{"formula": "CrSnIrO₆", "sg": "P4₂nm, no. 102", "case": "at 600 K", "xc": "r2SCAN+U", "force from third-order IFCs as % of that from second-order IFCs at classical thermal displacements": 19, "percentage contribution of four-phonon processes to the scattering of heat-carrying phonons": 4, "percent of lattice heat conduction due to interband phonon tunneling": 3}
{"formula": "Y₂SiO₄(CO₃)", "sg": "P1̄, no. 2", "case": "at 600 K", "xc": "r2SCAN meta-GGA", "force from third-order IFCs as % of that from second-order IFCs at classical thermal displacements": 18, "percentage contribution of four-phonon processes to the scattering of heat-carrying phonons": 14, "percent of lattice heat conduction due to interband phonon tunneling": 22}
{"formula": "RbGdTe4", "sg": "P4/nbm", "case": "at 300 K", "xc": "r2SCAN+rVV10", "force from third-order IFCs as % of that from second-order IFCs at classical thermal displacements": 22, "percentage contribution of four-phonon processes to the scattering of heat-carrying phonons": 7, "percent of lattice heat conduction due to interband phonon tunneling": 8}
{"formula": "GdSI", "sg": "Pmmn, no. 59", "case": "at 600 K", "xc": "r2SCAN+rVV10", "force from third-order IFCs as % of that from second-order IFCs at classical thermal displacements": 27, "percentage contribution of four-phonon processes to the scattering of heat-carrying phonons": 38, "percent of lattice heat conduction due to interband phonon tunneling": 10}
{"formula": "Zn₃BeO₄", "sg": "I4̄2m, no. 121", "case": "at 600 K", "xc": "r2SCAN meta-GGA", "force from third-order IFCs as % of that from second-order IFCs at classical thermal displacements": 27, "percentage contribution of four-phonon processes to the scattering of heat-carrying phonons": 12, "percent of lattice heat conduction due to interband phonon tunneling": 4}
{"formula": "NaSmTe₂", "sg": "R3̄m, no. 166", "case": "at 300 K", "xc": "r2SCAN+rVV10", "force from third-order IFCs as % of that from second-order IFCs at classical thermal displacements": 23, "percentage contribution of four-phonon processes to the scattering of heat-carrying phonons": 13, "percent of lattice heat conduction due to interband phonon tunneling": 3}
{"formula": "Sr₃Al₄O₉", "sg": "P1̄, no. 2", "case": "at 600 K", "xc": "r2SCAN meta-GGA", "force from third-order IFCs as % of that from second-order IFCs at classical thermal displacements": 22, "percentage contribution of four-phonon processes to the scattering of heat-carrying phonons": 19, "percent of lattice heat conduction due to interband phonon tunneling": 35}
{"formula": "CuPt-ordered Ga₀.₅Al₀.₅As", "case": "at 600 K", "xc": "r2SCAN meta-GGA", "force from third-order IFCs as % of that from second-order IFCs at classical thermal displacements": 22, "percentage contribution of four-phonon processes to the scattering of heat-carrying phonons": 18, "percent of lattice heat conduction due to interband phonon tunneling": 0.00}
{"formula": "Li₂AgSbS₄", "sg": "I4̄, no. 82", "case": "at 300 K", "xc": "r2SCAN meta-GGA", "force from third-order IFCs as % of that from second-order IFCs at classical thermal displacements": 22, "percentage contribution of four-phonon processes to the scattering of heat-carrying phonons": 21, "percent of lattice heat conduction due to interband phonon tunneling": 8}
{"formula": "SrCuSb", "sg": "P63/mmc", "case": "at 600 K", "xc": "r2SCAN+rVV10", "force from third-order IFCs as % of that from second-order IFCs at classical thermal displacements": 28, "percentage contribution of four-phonon processes to the scattering of heat-carrying phonons": 16, "percent of lattice heat conduction due to interband phonon tunneling": 4}
{"formula": "LaCu₃S₃", "sg": "R3̄, no. 148", "case": "at 300 K", "xc": "r2SCAN meta-GGA", "force from third-order IFCs as % of that from second-order IFCs at classical thermal displacements": 24, "percentage contribution of four-phonon processes to the scattering of heat-carrying phonons": 29, "percent of lattice heat conduction due to interband phonon tunneling": 17}
{"formula": "KGaPH", "sg": "P3m1, no. 156", "case": "at 300 K", "xc": "r2SCAN meta-GGA", "force from third-order IFCs as % of that from second-order IFCs at classical thermal displacements": 21, "percentage contribution of four-phonon processes to the scattering of heat-carrying phonons": 12, "percent of lattice heat conduction due to interband phonon tunneling": 2}
{"formula": "Sr₂CaF₆", "sg": "Immm, no. 71", "case": "at 600 K", "xc": "r2SCAN meta-GGA", "force from third-order IFCs as % of that from second-order IFCs at classical thermal displacements": 29, "percentage contribution of four-phonon processes to the scattering of heat-carrying phonons": 14, "percent of lattice heat conduction due to interband phonon tunneling": 20}
{"formula": "Sr₂SiTe₂S₂", "sg": "P2₁/m, no. 11", "case": "at 300 K", "xc": "r2SCAN+rVV10", "force from third-order IFCs as % of that from second-order IFCs at classical thermal displacements": 18, "percentage contribution of four-phonon processes to the scattering of heat-carrying phonons": 12, "percent of lattice heat conduction due to interband phonon tunneling": 11}
{"formula": "Co2FeGeO6", "sg": "R3", "case": "at 300 K", "xc": "r2SCAN+U", "force from third-order IFCs as % of that from second-order IFCs at classical thermal displacements": 14, "percentage contribution of four-phonon processes to the scattering of heat-carrying phonons": 3, "percent of lattice heat conduction due to interband phonon tunneling": 2}
{"formula": "Sr₃Sc(BO₃)₃", "sg": "R3̄, no. 148", "case": "at 300 K", "xc": "r2SCAN meta-GGA", "force from third-order IFCs as % of that from second-order IFCs at classical thermal displacements": 13, "percentage contribution of four-phonon processes to the scattering of heat-carrying phonons": 9, "percent of lattice heat conduction due to interband phonon tunneling": 23}
{"formula": "jeremejevite Al₆(BO₃)₅F₃", "case": "at 300 K", "xc": "r2SCAN meta-GGA", "force from third-order IFCs as % of that from second-order IFCs at classical thermal displacements": 11, "percentage contribution of four-phonon processes to the scattering of heat-carrying phonons": 2, "percent of lattice heat conduction due to interband phonon tunneling": 8}
{"formula": "ZnInGaSe₄", "sg": "I4̄, no. 82", "case": "at 600 K", "xc": "r2SCAN+rVV10", "force from third-order IFCs as % of that from second-order IFCs at classical thermal displacements": 27, "percentage contribution of four-phonon processes to the scattering of heat-carrying phonons": 15, "percent of lattice heat conduction due to interband phonon tunneling": 3}
{"formula": "Zr₂Pt₂GaBi", "sg": "I4̄2d, no. 122", "case": "at 300 K", "xc": "r2SCAN meta-GGA", "force from third-order IFCs as % of that from second-order IFCs at classical thermal displacements": 14, "percentage contribution of four-phonon processes to the scattering of heat-carrying phonons": 3, "percent of lattice heat conduction due to interband phonon tunneling": 2}
{"formula": "LaCuW₂O₈", "sg": "P1̄, no. 2", "case": "at 300 K", "xc": "r2SCAN meta-GGA", "force from third-order IFCs as % of that from second-order IFCs at classical thermal displacements": 15, "percentage contribution of four-phonon processes to the scattering of heat-carrying phonons": 15, "percent of lattice heat conduction due to interband phonon tunneling": 18}
{"formula": "AgInSnSe₄", "sg": "I4̄, no. 82", "case": "at 600 K", "xc": "r2SCAN+rVV10", "force from third-order IFCs as % of that from second-order IFCs at classical thermal displacements": 29, "percentage contribution of four-phonon processes to the scattering of heat-carrying phonons": 30, "percent of lattice heat conduction due to interband phonon tunneling": 10}
{"formula": "AuAsO₂", "sg": "C2, no. 5", "case": "at 600 K", "xc": "r2SCAN+rVV10", "force from third-order IFCs as % of that from second-order IFCs at classical thermal displacements": 23, "percentage contribution of four-phonon processes to the scattering of heat-carrying phonons": 42, "percent of lattice heat conduction due to interband phonon tunneling": 23}
{"formula": "orthorhombic PdSi", "case": "at 300 K", "xc": "r2SCAN meta-GGA", "force from third-order IFCs as % of that from second-order IFCs at classical thermal displacements": 19, "percentage contribution of four-phonon processes to the scattering of heat-carrying phonons": 8, "percent of lattice heat conduction due to interband phonon tunneling": 2}
{"formula": "BaGd2Te4", "sg": "Pnma", "case": "at 300 K", "xc": "r2SCAN+rVV10", "force from third-order IFCs as % of that from second-order IFCs at classical thermal displacements": 20, "percentage contribution of four-phonon processes to the scattering of heat-carrying phonons": 7, "percent of lattice heat conduction due to interband phonon tunneling": 11}
{"formula": "Cr₂UO₆", "sg": "P3̄1m, no. 162", "case": "at 300 K", "xc": "r2SCAN+U", "force from third-order IFCs as % of that from second-order IFCs at classical thermal displacements": 14, "percentage contribution of four-phonon processes to the scattering of heat-carrying phonons": 2, "percent of lattice heat conduction due to interband phonon tunneling": 1}
{"formula": "α-GeSe", "sg": "Pnma, no. 62", "case": "at 600 K", "xc": "r2SCAN+rVV10", "force from third-order IFCs as % of that from second-order IFCs at classical thermal displacements": 26, "percentage contribution of four-phonon processes to the scattering of heat-carrying phonons": 20, "percent of lattice heat conduction due to interband phonon tunneling": 6}
{"formula": "Cu₂O(SeO₃)-II", "case": "at 300 K", "xc": "r2SCAN meta-GGA", "force from third-order IFCs as % of that from second-order IFCs at classical thermal displacements": 17, "percentage contribution of four-phonon processes to the scattering of heat-carrying phonons": 8, "percent of lattice heat conduction due to interband phonon tunneling": 8}
{"formula": "CuPt₃O₈", "sg": "R3̄m, no. 166", "case": "at 600 K", "xc": "r2SCAN+rVV10", "force from third-order IFCs as % of that from second-order IFCs at classical thermal displacements": 17, "percentage contribution of four-phonon processes to the scattering of heat-carrying phonons": 8, "percent of lattice heat conduction due to interband phonon tunneling": 2}
{"formula": "SrSi₇N₁₀", "sg": "Pc, no. 7", "case": "at 300 K", "xc": "r2SCAN meta-GGA", "force from third-order IFCs as % of that from second-order IFCs at classical thermal displacements": 11, "percentage contribution of four-phonon processes to the scattering of heat-carrying phonons": 8, "percent of lattice heat conduction due to interband phonon tunneling": 16}
{"formula": "Nb2Co2AlSb", "sg": "I-42d", "case": "at 300 K", "xc": "r2SCAN meta-GGA", "force from third-order IFCs as % of that from second-order IFCs at classical thermal displacements": 11, "percentage contribution of four-phonon processes to the scattering of heat-carrying phonons": 2, "percent of lattice heat conduction due to interband phonon tunneling": 2}
{"formula": "LaYO₃", "sg": "Ibca, no. 73", "case": "at 600 K", "xc": "r2SCAN meta-GGA", "force from third-order IFCs as % of that from second-order IFCs at classical thermal displacements": 21, "percentage contribution of four-phonon processes to the scattering of heat-carrying phonons": 6, "percent of lattice heat conduction due to interband phonon tunneling": 22}
{"formula": "Sr₂CaBi₂", "sg": "P3̄m1, no. 164", "case": "at 600 K", "xc": "r2SCAN+rVV10", "force from third-order IFCs as % of that from second-order IFCs at classical thermal displacements": 28, "percentage contribution of four-phonon processes to the scattering of heat-carrying phonons": 18, "percent of lattice heat conduction due to interband phonon tunneling": 19}